tetragonal Zr₂Ni₂Cu₂InAl (#115) was studied in r²SCAN, where its modulus of rigidity (G) equals 59.5 GPa, its modulus of elasticity in tension equals 157 GPa, its Poisson's coefficient ν equals 0.32, its mass density equals 7.80 g/cm^3, its bulk modulus under hydrostatic loading equals 147 GPa and its universal anisotropy index (5G_V/G_R + K_V/K_R − 6) equals 0.47.

monoclinic diindium tritelluride (In₂Te₃) (#12) was studied in r2SCAN+rVV10, where its modulus of rigidity (G) equals 16.8 GPa, its modulus of elasticity in tension equals 42.3 GPa, its Poisson's coefficient ν equals 0.26, its mass density equals 6.26 g/cm^3, its bulk modulus under hydrostatic loading equals 29.2 GPa and its universal anisotropy index (5G_V/G_R + K_V/K_R − 6) equals 0.70. Experiment gives In2Te3 (fcc, F-43m) a density of 5.78 g/cm³.

Within r²SCAN, orthorhombic LaRe₂Si₂ (#74) is found to have a modulus of rigidity (G) of 103 GPa, a modulus of elasticity in tension of 252 GPa, a Poisson's coefficient ν of 0.22, a mass density of 10.2 g/cm^3, a bulk modulus under hydrostatic loading of 148 GPa and a universal anisotropy index (5G_V/G_R + K_V/K_R − 6) of 0.13. Experimentally, it has a density of 10.42 g/cm³ (single crystal, X-ray density, X-ray diffraction).

tetragonal PdAu₃ (#139) was studied in r²SCAN, where its modulus of rigidity (G) equals 28.6 GPa, its modulus of elasticity in tension equals 80.9 GPa, its Poisson's coefficient ν equals 0.42, its mass density equals 17.2 g/cm^3, its bulk modulus under hydrostatic loading equals 160 GPa and its universal anisotropy index (5G_V/G_R + K_V/K_R − 6) equals 2.2.

Within r2SCAN+rVV10, monoclinic C₄H₄O₄ (#7) is found to have a modulus of rigidity (G) of 8.8 GPa, a modulus of elasticity in tension of 22.8 GPa, a Poisson's coefficient ν of 0.30, a mass density of 1.80 g/cm^3, a bulk modulus under hydrostatic loading of 16.0 GPa and a universal anisotropy index (5G_V/G_R + K_V/K_R − 6) of 15.

trigonal Sc₂MgZr₂ (#164) was studied in r²SCAN, where its modulus of rigidity (G) equals 34.7 GPa, its modulus of elasticity in tension equals 88.2 GPa, its Poisson's coefficient ν equals 0.27, its mass density equals 4.10 g/cm^3, its bulk modulus under hydrostatic loading equals 64.2 GPa and its universal anisotropy index (5G_V/G_R + K_V/K_R − 6) equals 0.71.

Within r²SCAN, ZnGa3As4 (I-42m) is found to have a modulus of rigidity (G) of 29.6 GPa, a modulus of elasticity in tension of 77.8 GPa, a Poisson's coefficient ν of 0.31, a mass density of 5.28 g/cm^3, a bulk modulus under hydrostatic loading of 69.6 GPa and a universal anisotropy index (5G_V/G_R + K_V/K_R − 6) of 0.64.

Within r²SCAN, Ag3SF (C2/m) is found to have a modulus of rigidity (G) of 9.7 GPa, a modulus of elasticity in tension of 27.1 GPa, a Poisson's coefficient ν of 0.40, a mass density of 7.21 g/cm^3, a bulk modulus under hydrostatic loading of 37.1 GPa and a universal anisotropy index (5G_V/G_R + K_V/K_R − 6) of 5.5.

Within r²SCAN, tetragonal Fe₂CoGa (#123) is found to have a modulus of rigidity (G) of 73.9 GPa, a modulus of elasticity in tension of 192 GPa, a Poisson's coefficient ν of 0.30, a mass density of 8.30 g/cm^3, a bulk modulus under hydrostatic loading of 158 GPa and a universal anisotropy index (5G_V/G_R + K_V/K_R − 6) of 2.2.

Within r²SCAN, tetragonal PrAu₂Al₂ (#129) is found to have a modulus of rigidity (G) of 44.2 GPa, a modulus of elasticity in tension of 117 GPa, a Poisson's coefficient ν of 0.32, a mass density of 9.60 g/cm^3, a bulk modulus under hydrostatic loading of 107 GPa and a universal anisotropy index (5G_V/G_R + K_V/K_R − 6) of 0.32.

Within r²SCAN, CsLiBaP2O7 (P21/c) is found to have a modulus of rigidity (G) of 19.3 GPa, a modulus of elasticity in tension of 49.3 GPa, a Poisson's coefficient ν of 0.28, a mass density of 3.76 g/cm^3, a bulk modulus under hydrostatic loading of 36.6 GPa and a universal anisotropy index (5G_V/G_R + K_V/K_R − 6) of 0.50.

Within r²SCAN, tetragonal Mn₃Co₄As (#139) is found to have a modulus of rigidity (G) of 110 GPa, a modulus of elasticity in tension of 280 GPa, a Poisson's coefficient ν of 0.27, a mass density of 8.50 g/cm^3, a bulk modulus under hydrostatic loading of 204 GPa and a universal anisotropy index (5G_V/G_R + K_V/K_R − 6) of 0.46.